Computed values

Q: What does BEEF-vdW on rescaled rev-vdW-DF2 geometries give for the O_Pd defect 1.9 Å below the Pd(100) surface (O moves off-site on relaxation) (remark: the same calculation in rev-vdW-DF2 missed its lab check on pure metals; metastable, as the impurity lies over 1 eV lower away from the site)?
A: The substitution energy (O taken from gaseous H2O minus H2, Pd returned to solid Pd) is 3.32 eV and the segregation energy (from the like site 3.9 Å deep, negative if this site is favored) is 0.03 eV.

Q: What does HISS give for a Si dangling bond (backed by two N and one O) with added Cl near the interface of SiO2 on Si3N4 (a-Si$_{3}$N$_{4}$ side of interface 2, d = 0.7 Å) (remark: one site in one model; its depth differs with its charge; the site was built around H, so may be tight; a lower structure may be missing; not checked against measurements)?
A: The binding energy (positive if bound) relative to a free Cl atom (Fermi level at the VBM of amorphous Si3N4) is 1.73 eV.